Calculated properties

wurtzite gallium(III) nitride, Zn-Li pair (ZnGa–LiGa), charge -1, spin 1, about Cs symmetry, nucleus: Ga with 4 N at 1.90 to 1.95 Å, 1.95 Å from the atom with the most spin, mean of 2 alike / HSE06 (remark: the isotropic part lacks core polarization) / Fermi contact term for ⁶⁹Ga: -50.3 MHz / ⁶⁹Ga anisotropic hyperfine parameter b (A∥ = a + 2b): 0.56 MHz